| Crystal | Space group | Method | Remark | Calculated smallest direct gap [eV] |
|---|---|---|---|---|
| trigonal SnSi3 | P-3m1, trigonal | SCAN0 | doubtful | 1.436 |